Simulation summary

Task: estimate the DFT-r2SCAN result for tetragonal KBiF4 (space group I4_1/amd, tetragonal).
Answer: average electron effective mass 1.14 m₀

Q: What does DFT-r2SCAN give for orthorhombic YScN2 (space group Pmmn, orthorhombic) (+1.5% biaxial strain in the (001) plane)?
A: The V/N is 13.4 A^3/atom.

Q: What does DFT-PBEsol give for tetragonal LaFeGe (space group I4_1md, tetragonal) (remark: not the ground state)?
A: The bulk modulus K is 83 GPa.

Task: estimate the DFT (LDA) result for cubic Mn3Ga (space group Fm-3m, cubic) (remark: without LO-TO splitting).
Answer: top zone-centre optical mode 280 1/cm

Task: estimate the RS-DDH result for trigonal Li2SnF6 (space group P-31m, trigonal).
Answer: theoretical direct gap E_g,dir 10.46 eV

Q: What does DFT-HSE06 give for orthorhombic TiIrPtAu (space group Pmmm, orthorhombic) (remark: without LO-TO splitting)?
A: The top zone-centre optical mode is 200 1/cm.

Task: estimate the MACE-MPA-0 (machine-learned potential) result for tetragonal RuCu2Al4 (space group I4/mmm, tetragonal).
Answer: V/N 14.7 A^3/atom

Q: What does DFT-r2SCAN give for cubic ScPtPdIn (space group F-43m, cubic) (-2.4% biaxial strain in the (111) plane)?
A: The mean density of states in a window of roughly ±0.2 eV centred on E_F is 0.442 states/eV per atom, the mean magnitude of the group velocity on the Fermi surface is 7.063 10⁵ m/s, the energy difference ΔE with respect to the unstrained lattice is 17.01 meV per atom and the mean in-plane stress (negative in compression) is -6.618 GPa.